We ran MACE-MPA-0 (machine-learned potential) on tetragonal PtNiSi4 (space group P4/mmm) and found that its volume is 15.0 Å³/atom. When orthorhombic Cu8AuPd5 (space group Amm2) is calculated with DFT-PBEsol (remark: doubtful: it relaxed to a cell whose proportions differ from the given one's by over 8%), the volume is 12.9 Å³/atom. We ran DFT-PBEsol on RhIrPt2 (space group F222) and found that its volume is 14.4 Å³/atom. We ran DFT-PBEsol on tetragonal VAuAg2S4 (space group I-42m) and found that its volume is 21.0 Å³/atom. We ran SevenNet-0 (machine-learned potential) on tetragonal AlIr2HfSr (space group I-4m2) and found that its volume is 21.1 Å³/atom. When monoclinic Cd8O2SeS5 (space group Pm) is calculated with DFT-PBEsol, the volume is 22.7 Å³/atom. When triclinic Ni4PdMn (space group P-1) is calculated with SevenNet-l3i5 (machine-learned potential), the volume is 11.8 Å³/atom. We ran HISS on trigonal Sn2FeBa3O9 (space group P-3m1) and found that its volume is 13.3 Å³/atom.